Compound	Space group	System	Method	Remark	Result
AgInSeS	Cc, monoclinic	point defect N_Se	r²SCAN+rVV10 with HSE06 band edges	-	(0/-) level relative to the valence band maximum 0.48 eV; (0/-) level's depth below the conduction band minimum 0.74 eV
theta-Al2O3	C2/m	S on O's site, site 4i at 0.16 0 0.61	hybrid DFT (HSE06)	further charges may be stable	(4+/2+) level relative to the valence band maximum 0.71 eV; (4+/2+) level's depth below the conduction band minimum 5.87 eV; (2+/0) level relative to the valence band maximum 1.29 eV; (2+/0) level's depth below the conduction band minimum 5.29 eV
GaAl2P3	Cc	Mg on Ga's site	r²SCAN with HSE06 band edges	-	(0/-) level relative to the valence band maximum 0.08 eV; (0/-) level's depth below the conduction band minimum 2.21 eV
AlWO4	C2/m, monoclinic	point defect Cl_O, crystallographic site 4i, (x, y, z) = (0.1, 0, 0.8)	DD-RSH-CAM	further charges may be stable	(+/0) level relative to the valence band maximum 2.07 eV; (+/0) level's depth below the conduction band minimum 0.90 eV
magnesium diselenite	Pbcn, orthorhombic	point defect V_O, Wyckoff 8d, x = 0.19, y = 0.21, z = 0.16	hybrid DFT (HSE06)	further charges may be stable	(2+/+) level relative to the valence band maximum 1.34 eV; (2+/+) level's depth below the conduction band minimum 3.05 eV; (+/0) level relative to the valence band maximum 1.65 eV; (+/0) level's depth below the conduction band minimum 2.75 eV
BaCu2GeSe4	P3_121, trigonal	point defect La_Ba	DD-RSH-CAM	-	(+/0) level relative to the valence band maximum 2.12 eV; (+/0) level's depth below the conduction band minimum 0.01 eV
β-NaFeO2-type cadmium germanium nitride	-	point defect N_i	r²SCAN with HSE06 band edges	further charges may be stable	(3+/2+) level relative to the valence band maximum 0.35 eV; (3+/2+) level's depth below the conduction band minimum 1.92 eV; (2+/+) level relative to the valence band maximum 1.06 eV; (2+/+) level's depth below the conduction band minimum 1.20 eV; (+/0) level relative to the valence band maximum 1.78 eV; (+/0) level's depth below the conduction band minimum 0.48 eV
half-Heusler ScPdSb	F-43m, cubic	point defect Sn_Sb	r²SCAN with HSE06 band edges	Its formation energy is below zero at every Fermi level, so either the crystal takes up this defect in bulk, or a competing phase that would limit it isn't listed	(0/-) level relative to the valence band maximum 0.02 eV; (0/-) level's depth below the conduction band minimum 0.45 eV
PtSi3P2	P1	Pt vacancy, site 1a at 0 0 0	r²SCAN with HSE06 band edges	-	(0/-) level relative to the valence band maximum 0.57 eV; (0/-) level's depth below the conduction band minimum 0.45 eV; (-/2-) level relative to the valence band maximum 1.01 eV; (-/2-) level's depth below the conduction band minimum 0.01 eV
Na14Mg2Te9	P-3, trigonal	point defect Mg_Na, direct coordinates 0 0 0.25, Wyckoff symbol 2c	DD-RSH-CAM	further charges may be stable	(+/0) level relative to the valence band maximum 3.92 eV; (+/0) level's depth below the conduction band minimum 0.11 eV
ordered Mg0.75Hg0.25Te	P-43m, cubic	point defect V_Hg	r²SCAN+rVV10 with HSE06 band edges	-	(-/2-) level relative to the valence band maximum 1.11 eV; (-/2-) level's depth below the conduction band minimum 0.87 eV
ReO3-type uranium(VI) oxide	-	point defect O_i	r²SCAN with HSE06 band edges	The perfect crystal gains by a distortion that a defect or a carrier set off in another calculation, so it is probably unstable at 0 K, and these numbers are for the undistorted form	(2+/+) level relative to the valence band maximum 0.29 eV; (2+/+) level's depth below the conduction band minimum 2.95 eV; (+/0) level relative to the valence band maximum 1.09 eV; (+/0) level's depth below the conduction band minimum 2.15 eV; (0/2-) level relative to the valence band maximum 2.35 eV; (0/2-) level's depth below the conduction band minimum 0.89 eV
strontium gallate	P2_1/c, monoclinic	point defect O_i	r²SCAN with HSE06 band edges	further charges may be stable	(+/0) level relative to the valence band maximum 1.00 eV; (+/0) level's depth below the conduction band minimum 3.53 eV; (0/2-) level relative to the valence band maximum 2.42 eV; (0/2-) level's depth below the conduction band minimum 2.11 eV
X2-lutetium oxyorthosilicate	C2/c, monoclinic	point defect Zr_Lu, 8f site at (0.14, 0.12, 0.84)	r²SCAN with HSE06 band edges	-	(+/0) level relative to the valence band maximum 5.29 eV; (+/0) level's depth below the conduction band minimum 0.96 eV; (0/-) level relative to the valence band maximum 6.11 eV; (0/-) level's depth below the conduction band minimum 0.14 eV
RbPaS3	Pm-3m, cubic	point defect W_Pa	hybrid DFT (HSE06)	-	(+/0) level relative to the valence band maximum 0.74 eV; (+/0) level's depth below the conduction band minimum 1.38 eV; (0/-) level relative to the valence band maximum 0.81 eV; (0/-) level's depth below the conduction band minimum 1.32 eV; (-/2-) level relative to the valence band maximum 1.02 eV; (-/2-) level's depth below the conduction band minimum 1.10 eV
Cs3LiTi7O16	P1	Ti vacancy, site 1a at 0.2 0.1 0.62	hybrid DFT (HSE06)	-	(+/0) level relative to the valence band maximum 1.40 eV; (+/0) level's depth below the conduction band minimum 3.16 eV; (0/-) level relative to the valence band maximum 1.45 eV; (0/-) level's depth below the conduction band minimum 3.10 eV